{"compound": "1T-SnSe2", "method": "a thermal average over PBEsol's bands (fitted to HSE06's)", "n-type conductivity effective mass from HSE06 bands [mₑ]": 0.286}
{"compound": "LiSn2N3", "space_group": "Cmc21", "method": "HSE06", "computed min. direct gap [eV]": 1.98}